compound  symmetry  system  functional  remark  result
amorphous indium gallium zinc oxide with an atomic ratio of In:Ga:Zn = 3:1:1  -  In atom (with a share of the trapped electrons; neighbours O at 2.15, 2.20, 2.24, 2.27 and 2.44 Å; nearest metal In at 2.93 Å; 1.95 Å from the defect) at an O vacancy (charge 0; the missing O was bonded to 3 In and 1 Zn; nearest metals In at 2.0 Å, In at 2.1 Å, Zn at 2.5 Å, In at 2.7 Å and Zn at 2.9 Å)  HSE06 on r2SCAN geometries  such values missed their lab check, which had only other elements; a learned potential made the glass; it may ionize in a larger cell  ¹¹⁵In NQCC (C_Q) -120 MHz; quadrupole asymmetry parameter η 0.79
Mo3Si  Pm-3n  He trapped at a vacancy of Si  r2SCAN  not checked against measurements  log₁₀ c_v for 50% He trapping at 100 °C (c_v in vacancies per host atom) -44.9; log₁₀ c_v for 50% He trapping at 400 °C (c_v in vacancies per host atom) -25.4; log₁₀ c_v for 50% He trapping at 800 °C (c_v in vacancies per host atom) -16.3
(CH3)3CNH2(ads) → CH3C(CH2)(CH3)NH2(ads) + H(ads) on acetylacetonate-covered Mo(110) (2.3 ligands/nm²)  -  1.75 nm² cell, acac: acetylacetonate  optB88-vdW//rev-vdW-DF2  the same calculation in rev-vdW-DF2 missed its lab check on clean surfaces' barriers; the layer has a lower arrangement that the search missed; any barrier to entering the layer is left out  apparent activation barrier, referenced to the gas-phase reactant -0.16 eV
C substituting for Si at the coincidence interface of tetragonal MoSi2(110) with N-terminated WC-type TaN(0001)  -  one solute atom per 0.71 nm², matched at 4:9 surface cells, rotated by 0.1°, TaN strained by 2.8% and 2.5%  PBEsol  the same calculation in r2SCAN missed its lab check; an idealized interface, with no sites tried inside the TaN; the fracture surfaces are metastable  Rice-Wang strengthening energy per solute atom (positive = strengthening, negative = embrittling), solute remaining on the TaN surface 1.68 eV
quartz (O2Si)  P3221  complex of hydrogen at an interstitial site and germanium replacing silicon, total spin moment of 1 μB in the 0 charge state and 0 μB in the -1 charge state  HSE06  it has rearranged away from the named sites; one charge is never the lowest (negative U)  E(0/1-) - E_VBM 4.54 eV; E_CBM - E(0/1-) 3.28 eV
amorphous indium gallium zinc oxide with an atomic ratio of In:Ga:Zn = 5:1:6  -  In atom (with a share of the trapped electrons; neighbours O at 2.17, 2.19, 2.20, 2.27 and 2.38 Å; nearest metal Zn at 2.71 Å; 2.01 Å from the defect) at an O vacancy holding one H (charge -1; as H on metal; the missing O was bonded to 1 In, 1 Ga and 2 Zn; nearest metals Ga at 1.5 Å, Zn at 1.9 Å, In at 2.0 Å, Zn at 2.7 Å and Zn at 2.8 Å)  LAK ΔSCF on r2SCAN geometries  not checked against measurements; a learned potential made the glass; it may ionize in a larger cell; metals trap two of the electrons, and in HSE06 such forms are almost never as stable as charge +1; without the cell's charged background, about 0.2 eV higher per unit of positive charge  In 3d core-level binding energy shift relative to the In average in the defect-free film -0.15 eV
NNb  P-6m2  chromium hopping between interstitial positions  optB86b-vdW on r2SCAN geometries  not checked against measurements  migration barrier in all three dimensions 2.89 eV; solution energy at the highest saddle point, relative to bulk Cr 10.33 eV
AlP  F-43m  (111) face, asymmetric Al/P-terminated (1×1) slab, 19.0 Å thick, cut across a 2.37 Å interlayer gap and relaxed  r2SCAN  may depend on the slab's thickness  work function (on the side cut with Al outermost) 3.96 eV; work function (on the side cut with P outermost) 5.51 eV
MoN  Pnma  vacancy-assisted scandium migration, on the Mo site, paired with a V_Mo, axes b < c < a  optB86b-vdW on r2SCAN geometries  the same calculation in r2SCAN missed its lab check; the perfect host can distort, which makes this less sure; a structure wasn't relaxed in its final electronic state  activation energy for diffusion with a frozen-in vacancy concentration 2.73 eV
amorphous indium gallium zinc oxide with an atomic ratio of In:Ga:Zn = 2:3:1  -  O atom (bonded to 1 In, 2 Ga and 1 Zn at 1.89 to 2.27 Å), defect-free, melt-quenched sample 8  r2SCAN with semicore states  such values missed their lab check; a learned potential made the glass  oxygen-17 quadrupolar coupling C_Q 3.66 MHz
tetragonal O3SrTi  -  gold replacing titanium, total spin moment of 1 μB in the -2 charge state and 0 μB in the -3 charge state  DD-r2SCAN  one charge is never the lowest (negative U); depends on the cell's size; may include a distortion of the host itself  E(2-/3-) - E_VBM 2.51 eV; E_CBM - E(2-/3-) 1.24 eV
amorphous Ga-Zn mixed oxide with a molar Ga-to-Zn ratio of 2:1  -  O atom (bonded to 2 Ga and 1 Zn at 1.80 to 1.92 Å), defect-free, melt-quenched sample 5  r2SCAN with semicore states  such values missed their lab check; a learned potential made the glass  oxygen-17 quadrupolar coupling C_Q 4.56 MHz